| crystal | symmetry | method | ΔEf [eV per atom] |
|---|---|---|---|
| Sr2ScWO6 | R-3 | r2SCAN+U | -3.18 |